First-principles data

compound & system & method & remark & quadrupole coupling constant e²qQ/h for ⁵¹V [MHz] & η \\
\hline
4H-SiC & chlorine substituting for carbon neighboring vanadium substituting for silicon, 4H polytype, charge +3, spin 1/2, on the quasi-cubic site of C and the quasi-cubic site of Si, about Cs symmetry, nucleus: V with 4 C at 1.88 to 2.22 Å, 1 Cl at 2.47 Å and 3 Si at 2.57 to 2.62 Å, part of the defect and with the most spin & HSE06 & not checked against measurements & -8.42 & 0.80 \\